formula  space group  case  method  E_surf [J m⁻²]
Nb8Os  #139  (332)-oriented surface  r²SCAN  2.68